Computed values

bare Cu(111) slab, reaction HCOOH → O2CH* + H* (by O-H scission), slab cell with a surface area of 0.88 nm² | RPBE//r2SCAN+rVV10 (remark: not checked against measurements) | final-state energy with products adsorbed, relative to reactants at infinite separation: 0.05 eV
reaction TiI4* + SiCl3* → TiI3* + SiCl3I* on the Si-terminated C54-TiSi2(111) surface | r2SCAN+rVV10//rev-vdW-DF2 (remark: this method puts whole depositions too far uphill) | energy change of the surface reaction, each species adsorbed on its own: 0.25 eV
the reaction TaBr5* + Si* → TaBr4* + SiBr* on Si-terminated TaSi2(10-12) | optB88-vdW//rev-vdW-DF2 (remark: this method puts whole depositions too far uphill) | energy change of the surface reaction, each species adsorbed on its own: -0.56 eV
a-SiO$_2$ with a surface OH coverage of 4.1 per nm², reaction [C2H3O2]* + WF6 → F* + [C2H3O2]WF5 at a full inhibitor layer of acetic acid (bound by AcOH + OH* → C2H3O2* + H2O; 3.4 per nm²), slab cell with a surface area of 1.45 nm² | ωB97M-V//r2SCAN+rVV10 (remark: not checked against measurements; one patch of a glass that a learned potential made; the slab has a lower form) | final-state energy with products adsorbed, relative to reactants at infinite separation: -1.01 eV | energy of the separated products relative to the separated reactants: 0.06 eV
the reaction CH3N(CH2)NH2* → CH2N(CH2)NH2* + H* on Ir(111) | r2SCAN+rVV10//rev-vdW-DF2 (remark: not checked against measurements) | energy change of the surface reaction, each species adsorbed on its own: -0.26 eV
model of the native oxide film on cobalt, wurtzite CoO(0001) with bridging OH at a surface density of 5.7 nm⁻², reaction HfCl4 → HfCl3* + Cl* at a full inhibitor layer of butanethiol (bound by BuSH + OH* → C4H9S* + H2O; 5.7 per nm²), less one molecule per cell,, slab cell with a surface area of 1.40 nm² | HSE06-D3(BJ)//r2SCAN+rVV10 (remark: not checked against measurements; in the adsorbed product the ligand only bridges to the surface; other bonds change too) | final-state energy with products adsorbed, relative to reactants at infinite separation: -1.33 eV
otherwise H-covered Si(110), reaction Si2H5* → SiH* + SiH4(g) (elimination from an adsorbed fragment; the group's SiH3 leaves with one of its own H atoms) at two bonded surface atoms (Ge-Si2H5 and Ge-H), 1.25 nm² cell | HSE06-D3(BJ)//r2SCAN+rVV10 (remark: not checked against measurements) | energy of reaction to the separated products: 2.12 eV
hydrogenated amorphous SiCN with 39 atomic percent hydrogen (simulated as Si$_{36}$N$_{22}$C$_{28}$H$_{54}$), reaction Si-H + H2 → Si-H + H2 of one molecule with one Si-H bond, minimum from a search over such bonds | rev-vdW-DF2 on r2SCAN+rVV10 geometries (remark: the same calculation in r2SCAN+rVV10 missed its lab check on reaction energies; the glass is a bond-switching model; an exchange, so it measures only a rearrangement of the glass) | final-state energy relative to the free reactant molecule and pristine glass (by-product in the gas phase, negative if exoergic): -0.45 eV